| compound | case | theory | remark | result |
|---|---|---|---|---|
| amorphous SiO$_{2}$ surface with 4.1 OH groups per nm² | band of the antisymmetric C-H stretch of CH2 bonded to two C (mixed with the antisymmetric C-H stretch of CH2 bonded to C and Si; antisymmetric C-H stretch of CH3 bonded to C; one mode per cell) at the reacting site after the step O-H* + O-Si(nPr)Cl2* → (O)2Si(nPr)Cl* + HCl (earlier: Si(nPr)Cl3 binds at O-H and loses Cl as HCl), 1.5 nm² surface cell | GGA-PBEsol | not checked against measurements; one small patch, and a learned potential made the glass; the product may have lower forms; rough, from few k-points | in-plane infrared intensity I$_{x}$ + I$_{y}$ per cell 0.6 km/mol |
| β-Si$_{3}$N$_{4}$(0001) with no adsorbed species | band of the C-H stretch of CH3 bonded to N (the higher in wavenumber of 2 such; one mode per cell) at the reacting site after the step SiMe3(NMe2) → SiMe3* + NMe2*, 1.5 nm² surface cell | r²SCAN+rVV10 | not checked against measurements; the product may have lower forms | absolute IR intensity A per cell (E-field perpendicular to the surface) 0.5 km/mol |
| Si(001)-2×1 surface without adsorbates | band of the scissor of AsH2 bonded to Ge (one mode per cell) at the reacting site after the step AsH3(g) → AsH2* + H* (at neighbouring atoms of two dimers in one row (bare Ge and bare Ge)), 2.4 nm² surface cell | r²SCAN+rVV10 | not checked against measurements; the product may have lower forms | absolute IR intensity A per cell (E-field perpendicular to the surface) 0.2 km/mol |